Simulation summary

| Compound | Symmetry | System | Functional | Remark | Result |
|---|---|---|---|---|---|
| wurtzite gallium nitride | P63mc | Ga_i center | HSE | further charges may be stable | full width at half maximum of the emission band at 300 K for hole capture at charge +2 0.56 eV |
| kotoite-type magnesium orthoborate | - | V_O center, site 8h at 0.2 0.7 0.36 | r2SCAN with HSE06 band edges | - | full width at half maximum of the emission band at 300 K for electron capture at charge +1 0.99 eV |
| MgP2 | P43212 | Si_P center, site 8b at 0.2 0.72 0.44 | r2SCAN with HSE06 band edges | - | full width at half maximum of the emission band at 300 K for hole capture at charge -1 0.27 eV |
| BeCdSn2As4 | I-4 | Ni on Sn's site, site 2d at 0 0.5 0.75 | r2SCAN+rVV10 with HSE06 band edges | - | full width at half maximum of the emission band at 300 K for electron capture at charge 0 0.21 eV |
| BiSnSbO6 | P-31c | Sn vacancy | r2SCAN with HSE06 band edges | further charges may be stable | full width at half maximum of the emission band at 300 K for electron capture at charge -3 0.67 eV |
| wurtzite beryllium oxide | - | V_O center | HSE | further charges may be stable | full width at half maximum of the emission band at 300 K for electron capture at charge +1 1.01 eV |
| InGaS3 | Cmc21 | N_S center, site 4a at 0 0.28 0.24 | r2SCAN+rVV10 with HSE06 band edges | - | full width at half maximum of the emission band at 300 K for electron capture at charge 0 0.36 eV |
| As2Se3 | P-1 | F on Se's site, site 2i at 0.32 0.78 0.89 | r2SCAN+rVV10 with HSE06 band edges | - | full width at half maximum of the emission band at 300 K for hole capture at charge 0 0.36 eV |
| zincblende GeSi | - | Ni_Si center | r2SCAN with HSE06 band edges | further charges may be stable | full width at half maximum of the emission band at 300 K for hole capture at charge -1 0.20 eV |
| baddeleyite-type titanium dioxide | P21/c | V_O center, site 4e at 0.44 0.18 0.65 | r2SCAN with HSE06 band edges | further charges may be stable | full width at half maximum of the emission band at 300 K for hole capture at charge +1 0.42 eV |
| corundum-type Mg4Ta2O9 | - | Cl_O center, site 12g at 0.03 0.35 0.92 | HSE | - | full width at half maximum of the emission band at 300 K for hole capture at charge 0 0.74 eV |
| α-boron | - | Si_B center, site 18h at 0.14 0.86 0.14 | r2SCAN with HSE06 band edges | - | full width at half maximum of the emission band at 300 K for hole capture at charge 0 0.48 eV |
| α-iron tetraphosphide | - | C_P center, site 4e at 0.49 0.22 0.97 | r2SCAN with HSE06 band edges | - | full width at half maximum of the emission band at 300 K for electron capture at charge 0 0.34 eV |
| alpha-vanadium(V) oxide | - | v_O center, site 4e at 0.25 0.1 0.49 | HSE | further charges may be stable | full width at half maximum of the emission band at 300 K for hole capture at charge +1 0.65 eV |
| Bi2In4S9 | P-3c1 | Cr on In's site, site 4d at 1/3 2/3 0.02 | r2SCAN with HSE06 band edges | further charges may be stable | full width at half maximum of the emission band at 300 K for hole capture at charge -1 0.32 eV |
| barium metaniobate | Pbam | C_O center, site 4h at 0.2 0.54 0.5 | r2SCAN with HSE06 band edges | further charges may be stable | full width at half maximum of the emission band at 300 K for hole capture at charge +2 0.75 eV |